Computed values

With r2SCAN+rVV10, we obtain for the (1-10) face of bismuth oxide (Bi4O7) in P-1 a surface energy σ of 0.8 J/m². Calculations on MnIn4 intermetallic in Im-3m with r2SCAN yield a rigidity modulus of 36 GPa and a tensile modulus of 87 GPa. Calculations on zirconium tantalum phosphide (ZrTaP) in Pnma with the RPA on formation and cohesion (on r2SCAN's orbitals) (remark: from hcp Zr) yield a RPA formation energy of -1.097 eV per atom. Calculations on BaCaSn intermetallic in Pnma with HSE06 yield a cell volume per atom of 38 Å^3/atom. With r2SCAN, we obtain for P2Rb2S6 in Immm an E_form of -0.8 eV per atom. Calculations on Ba3FeSbO7 in I4mm with r2SCAN+U yield an E_form of -2.5 eV per atom. With HSE06, we obtain for barium platinum fluoride (BaPtF6) in R-3 a calculated direct gap Eg^dir of 4.95 eV and a calculated band gap with SOC of 4.65 eV. With r2SCAN's harmonic phonons, and in part a learned potential's expansion of a structure that it relaxed and DFT didn't, we obtain for zinc-blende BeSe in F-43m a zero-point renormalisation (ZPR) of the bandgap using r2SCAN phonons of -133 meV, a band gap renormalization at 300 K relative to the static lattice (r2SCAN phonons) of -180 meV and a temperature coefficient of the bandgap dE_g/dT around 300 K using r2SCAN phonons of -0.280 meV/K. Calculations on cubic F2Sr in Fm-3m with diffusion Monte Carlo on cohesion (with LDA's fixed nodes) yield a DMC atomization energy per atom of 5.43 eV per atom. Measurements on F2Sr (Fm-3m) find a cohesive energy of 5.28 eV per atom (heats of formation). With r2SCAN+rVV10, we obtain for PbCl2-type BaBrCl(001) surface a VBM depth below vacuum of 6.6 eV. With r2SCAN, we obtain for AsCd2P3Sn2 in C2 a ρ of 4.99 g/cm3, a decomposition energy ΔEd (compound minus competing phases) of 2 meV atom⁻¹ and a cohesive energy (E_coh) of 2.89 eV per atom. With r2SCAN, we obtain for the (11-20) surface of YInO3 in P63cm a VBM depth below vacuum of 6.0 eV.